First-principles data

1. monoclinic CsC2O2 (C2/m), uniaxial [010] strain of +2.4%, laterally clamped: MS1 computed E_g 3.38 eV
2. rhombohedral CdIn2PbO6 (R-3): r2SCAN electron effective mass m* 0.16 m₀
3. NaCuInGaTe4 (I-4): HISS+SOC electron effective mass m* 0.14 m₀
4. ScSbSe3 (P21/m), -2% uniaxial strain along [100]: rVV10 (remark: without LO-TO splitting) ω_max(Γ) 247 cm⁻¹
5. orthorhombic Cs4KClI4 (Immm): r2SCAN V/N 53.4 Å³/atom
6. rhombohedral ordered Mg0.6Zn0.4S (R-3m): PBEsol+U computed E_g 1.51 eV
7. monoclinic MgAg2Al2 (C2/m), (001) biaxial strain, ε = +1.2%: r2SCAN D(E) averaged from about 0.2 eV below to about 0.2 eV above E_F 0.235 states/eV per atom, mean in-plane normal stress in the tension-positive convention 1.252 GPa
8. monoclinic Ga2Al3O8 (C2/m): r2SCAN V/N 9.7 Å³/atom